DFT results

Compound  Symmetry  Functional  Result
antiperovskite Nd3InN  Pm-3m  PBEsol, quasi-harmonic to first order  orientationally averaged linear TEC α at room temperature (GGA-PBEsol) 8.0 ×10⁻⁶ K⁻¹; PBEsol mean coefficient of linear thermal expansion (CLTE) between 300 and 1000 K 8.5 ×10⁻⁶ K⁻¹; mode-averaged Grüneisen parameter at room temperature calculated with the PBEsol functional 1.22; isochoric thermal pressure coefficient at room temperature calculated with the PBEsol functional 1.95 MPa/K
Pb2OF2  Ibam  r2SCAN+rVV10  heat of formation -2.01 eV per atom
Cu2BeI4  I-42m  r²SCAN  ε_∞ 4.92
HfZnAl  Imma  anisotropic Eliashberg theory in PBEsol  superconducting transition temperature from anisotropic Eliashberg theory 0.0 K
Ca2ThAs2Br2  R-3m  r2SCAN+rVV10  crystal density 5.02 g/cm3; energy relative to the most stable decomposition products 6 meV per atom; cohesive energy 4.73 eV per atom
ScNb2As  Cmcm  linear response in PBEsol  total EPC strength 0.33
YTeCl  Pmmn  HSE  calculated lowest direct bandgap 2.20 eV
Cs2TlAlCl6  Fm-3m  r2SCAN+rVV10  V/N 30.3 Å³/atom